DFT results

HISS predicts that C on O's site with added H near the interface of amorphous SiO2 on amorphous InGaZnO4 (model 2) (6.6 Å into the amorphous InGaZnO4 from interface 1) (remark: one site in one model; includes a wider rearrangement of the stack; an unsure charge correction; the defect moves or rebonds away from this site; its depth differs with its charge; not checked against measurements) has an energy required to remove the H atom to a free neutral atom at fixed defect charge +4 of 2.93 eV.